Calculated properties

LDA on r2SCAN+rVV10 geometries gives a short-circuited W(110)/wurtzite Al0.67Sc0.33N(0001)/W(110) capacitor (8 cation planes thick, ordered alloy with zigzag chains of the rarer cation, bcc W strained to fit the film, abrupt single-domain model, with 1/3 N removed for each outermost cation at its top interface) (remark: not checked against measurements; such voltages were far off in lab checks, mostly with the wrong sign) a built-in potential Vbi (n-type Schottky barrier at the top electrode minus that at the bottom, at D = 0) of -0.17 V.

PBEsol gives the band of the antisymmetric C-H stretch of CH3 bonded to O (6 modes per cell) at the reacting site before the step O-H* + O-Hf(OMe)3* → (O)2Hf(OMe)2* + MeOH (earlier: Hf(OMe)4 monomer binds at O-H and loses OMe as MeOH) on SiO2 (amorphous, surface OH: 4.1 nm⁻²) (cell covering 1.5 square nanometres) (remark: such values missed their lab check in r2SCAN+rVV10; one small patch, and a learned potential made the glass) an ω_harm (intensity-weighted mean) of 2981 cm-1.

DD-PBE0 on HSE06 geometries predicts that carbon incorporated on the oxygen sublattice complexed with yttrium incorporated on the aluminum sublattice (C_O–Y_Al) in corundum (Al2O3) (charge +1, spin 1/2, about C1 symmetry, nucleus: Al with 5 O at 1.84 to 1.99 Å and 1 C at 1.98 Å, 1.98 Å from the atom with the most spin) (remark: a lower, rearranged state exists) has a ²⁷Al CQ of -10.6 MHz and a Voronoi spin population of the atom of 0.000 electrons.

optB86b-vdW on r2SCAN geometries gives the niobium interstitial (Nb_i) in Ni2Si (nickel silicide) in Pnma, orthorhombic (remark: not checked against measurements; the whole cell distorts, so it may depend on the cell's size; it pushes an atom of Ni off its site) a dissolution energy of Nb, referenced to bulk Nb of 3.46 eV.